Simulation summary

NbVRh (Imma) by r2SCAN → imaginary part of the interband dielectric function at 0.5 eV 111, imaginary part of the interband dielectric function at 0.75 eV 60, imaginary part of the interband dielectric function at 1 eV 49, imaginary part of the interband dielectric function at 1.25 eV 43, imaginary part of the interband dielectric function at 1.5 eV 43, imaginary part of the interband dielectric function at 2 eV 34
Pd₅AgAu₂ (Pbam, no. 55) by r2SCAN → Re(ε) at 633 nm -9.6, imaginary permittivity ε″ at 633 nm 17